Simulation summary

Q: What does HSE06 give for the (11-20) surface plane of MgTi₅ [P-6m2] (d_slab = 5.8 Å)?
A: The calculated VBM–CBM gap is 0.0 eV.

Q: What does PBEsol give for the (110) surface plane of Ni₈In [I4/mmm] (d_slab = 10.7 Å)?
A: The calculated VBM–CBM gap is 0.0 eV.

Q: What does N12-SX give for Ta₆PdPt [Pm-3]?
A: The calculated VBM–CBM gap is 0.0 eV.

Q: What does HSE06 give for the (101) surface plane of VRuAg₂ [P4/nmm] (d_slab = 8.6 Å)?
A: The calculated VBM–CBM gap is 0.0 eV.

Q: What does LDA give for the (100) surface plane of CaPd₂Sn [Pna2₁] (d_slab = 11.2 Å)?
A: The calculated VBM–CBM gap is 0.0 eV.

Q: What does HSE06 give for Ag₂HfS₂Te [C2/m]?
A: The calculated VBM–CBM gap is 1.7 eV.

Q: What does SG4 give for the (100) surface plane of HfNiGe [Pnma] (d_slab = 6.4 Å)?
A: The calculated VBM–CBM gap is 0.0 eV.

Task: estimate the HSE06 result for the (001) surface of Ir2In5 [C2/c] (3.8 Å film).
Answer: calculated VBM–CBM gap 0.0 eV